DFT results

1. CoPtPd2Si5 (P3m1, No. 156), uniaxial [0001] strain of +3%: HSEsol+SOC density of states N(E) averaged over approximately EF ± 0.2 eV 0.261 states/eV per atom, uniaxial normal stress (compression negative) 3.406 GPa
2. Mn5ZnGa4 (P4/mmm, No. 123), +1.6% isotropic strain within the (001) plane: SOGGA11 density of states N(E) averaged over approximately EF ± 0.2 eV 0.556 states/eV per atom, spin polarization ratio near the Fermi energy -28.74 %, maximum local spin moment 2.429 μ_B
3. MnPt7Si2 (I4/mmm, No. 139): r2SCAN density of states N(E) averaged over approximately EF ± 0.2 eV 0.406 states/eV per atom, spin polarization ratio near the Fermi energy -4.84 %, maximum local spin moment 4.089 μ_B
4. PdPt2NiGe2 (P3m1, No. 156), uniaxial [1-100] strain of +1.5%: r2SCAN density of states N(E) averaged over approximately EF ± 0.2 eV 0.369 states/eV per atom, E_strain 1.291 meV/atom, uniaxial normal stress (compression negative) 1.910 GPa
5. FeCoIn (I4mm, No. 107): r2SCAN density of states N(E) averaged over approximately EF ± 0.2 eV 0.599 states/eV per atom, Fermi velocity averaged over the Fermi surface 4.320 10⁵ m/s, spin polarization ratio near the Fermi energy -57.85 %, Voigt–Reuss–Hill shear modulus 59.28 GPa, Young's modulus E in the Hill approximation 153.5 GPa, elastic stiffness constant C11 179.0 GPa
6. delta-AuSn (P63/mmc), -1.5% uniaxial strain along [0001]: PBEsol+D3(BJ)+SOC density of states N(E) averaged over approximately EF ± 0.2 eV 0.341 states/eV per atom, Fermi velocity averaged over the Fermi surface 10.80 10⁵ m/s
7. ScCr2Ge2 (I4/mmm): HSE06 density of states N(E) averaged over approximately EF ± 0.2 eV 0.255 states/eV per atom, maximum local spin moment 3.409 μ_B
8. Ti3PtSi4 (Pm, No. 6): PBEsol density of states N(E) averaged over approximately EF ± 0.2 eV 0.640 states/eV per atom
9. CoInSn (F-43m, No. 216): PBEsol density of states N(E) averaged over approximately EF ± 0.2 eV 0.741 states/eV per atom, Fermi velocity averaged over the Fermi surface 5.653 10⁵ m/s, Voigt–Reuss–Hill shear modulus 45.99 GPa, Young's modulus E in the Hill approximation 120.6 GPa, elastic stiffness constant C11 177.3 GPa, elastic stiffness constant C12 71.43 GPa
10. CdCuO2 (I-42d, No. 122): PBEsol density of states N(E) averaged over approximately EF ± 0.2 eV 0.510 states/eV per atom, spin polarization ratio near the Fermi energy -45.14 %, maximum local spin moment 0.550 μ_B
11. Ni2AuIn (P4/mmm, No. 123), +1.5% biaxial strain parallel to (100), zero out-of-plane strain: r2SCAN density of states N(E) averaged over approximately EF ± 0.2 eV 0.315 states/eV per atom, Fermi velocity averaged over the Fermi surface 3.853 10⁵ m/s, E_strain 6.571 meV/atom, average in-plane stress (σxx + σyy)/2 (tensile > 0) 4.946 GPa
12. RhPtAgAl (F-43m), at 10 GPa: r2SCAN density of states N(E) averaged over approximately EF ± 0.2 eV 0.526 states/eV per atom, Fermi velocity averaged over the Fermi surface 4.858 10⁵ m/s
13. Co2In3 (P-3m1, No. 164): GAM density of states N(E) averaged over approximately EF ± 0.2 eV 1.275 states/eV per atom, spin polarization ratio near the Fermi energy -74.34 %, maximum local spin moment 1.118 μ_B
14. BaMg2LaCo (P4/mmm, No. 123): HSE06 density of states N(E) averaged over approximately EF ± 0.2 eV 0.450 states/eV per atom
15. Sc4As3S (Cmmm, No. 65), cell parameters taken from Sc4P3S: r²SCAN+D3(BJ) density of states N(E) averaged over approximately EF ± 0.2 eV 0.204 states/eV per atom
16. TiMoMgC (P63mc, No. 186), cell parameters taken from TiMoInC: LDA density of states N(E) averaged over approximately EF ± 0.2 eV 0.757 states/eV per atom